Calculated properties

Within r²SCAN on r²SCAN+rVV10 geometries, a Fe atom (in C4FeO4; bonded to 4 C, and to O of the surface) of the adsorbed product of the step Fe(CO)5 → Fe(CO)4* + CO on hydroxylated m-HfO₂(1̄11) with terminal and bridging OH coverages of 2.3 and 2.3 nm⁻² (areal coverage of 0.76 per square nanometer) (remark: the product may have lower forms) is found to have a Bader charge of Fe (ground state) of 0.84 e.